{"formula": "polar orthorhombic (Pca21) HfO2 with Y on 12.5% of the cation sites and F on 6.25% of the anion sites", "case": "stress-free, one quasi-random Hf28Y4O60F4 cell, uniform polarization reversal with the polar and spacer layers swapping roles", "xc": "PBEsol", "remark": "not checked against measurements", "energy of the polarization-reversed state with respect to the starting state, for a fixed dopant arrangement [meV per formula unit]": 69.6, "half of the polarisation reversal 2P_s along the c-axis [μC cm⁻²]": 49.2}